Simulation summary

formula; symmetry; case; functional; remark; result
cubic U₃Ni₃As₄; I4̄3d; -; r²SCAN; -; atomic volume 18 Å^3/atom
Nd3SiTe2; Immm; -; r2SCAN+rVV10; -; "ρ_calc 6.45 g cm⁻³; E_hull (compound itself excluded from the hull) 17 meV atom⁻¹; density of states at the Fermi level 0.34 per eV per atom"
MgAl₂O₄ spinel; Fd3̄m; -; r2SCAN+rVV10; -; "self-trapping energy for holes 0.66 eV; self-trapped hole level depth 2.06 eV"
monoclinic Rb₂CdO₂; Cm; NSP calculation; r²SCAN; -; "ρ_calc 4.56 g cm⁻³; cohesive energy per atom 2.70 eV atom⁻¹"
K2GdBr5; Pnma; -; r²SCAN; the magnetic order is undecided; "max. atomic moment 6.99 μB; magnetization 0.32 T; energetic preference for ferromagnetism over the lowest-lying alternative ordering 0.0 meV per magnetic atom"
orthorhombic SnS; Pnma; neutral S vacancy (V_S), S-rich; HSE06+D3; -; energy of formation 2.6 eV
triclinic SrYMgTaO₆; P1̄; (11̄0) slab; r²SCAN; -; specific surface energy 1.4 J/m2
monoclinic TmV₃₁C₃₁H; C2/m; -; r²SCAN; -; formation energy from the elements -0.5 eV atom⁻¹
tetragonal Cd₆SnSe₄S₄; P4̄2m; -; r2SCAN+rVV10; -; formation energy from the elements -0.7 eV atom⁻¹
rhombohedral Cu₃Al₄AsS₆; R3; -; r²SCAN; -; formation energy from the elements -0.9 eV atom⁻¹
tetragonal LiWP; P4/nmm; -; r²SCAN; -; atomic volume 16 Å^3/atom
triclinic Hf₂₆O₄₉Se₃; P1; -; r²SCAN; -; formation energy from the elements -3.6 eV atom⁻¹